MgSi2O5 (P-1, #2) / HSE / calculated Eg^dir: 7.08 eV
Dy2PdZn16 (R3m, #160) / r²SCAN / compression modulus: 100 GPa
Sr3CdS4 (P-43m) / r²SCAN / electron DOS mass: 0.33 m_e / density of states effective mass of holes mdh: 26.14 m_e / closest approach in energy of the next band to the lowest conduction band in the vicinity of the CBM: 1.56 eV / lightest principal electron mass: 0.34 m_e / largest principal value of the conduction-band effective mass tensor: 0.34 m_e / energy separation between the CBM and the opposite-spin conduction band edge: 0.00 eV
AgW7Se16 (Cm, #8) / r²SCAN+rVV10 (remark: the magnetic order is undecided) / magnetization M: 0.03 μB/atom
akimotoite (MgSiO3) (R-3), (10-10) surface / r²SCAN / surface energy σ: 1.41 J/m²
Ca3Ga2O6 (Pmc21, #26) / r²SCAN / crystallographic density Dx: 4.56 g/cm^3 / formation energy ΔEcp relative to the most competing phases: 101 meV atom⁻¹ / energy of cohesion: 5.28 eV per atom
Ta2NbPt3(100) (Pmma, #51) / r²SCAN / r²SCAN adsorption energy E_ads of molecularly adsorbed H2O: -0.91 eV
ZnFe2V3O11 (P-1, #2) / r²SCAN+U / shear modulus μ: 39 GPa / elastic modulus (E): 103 GPa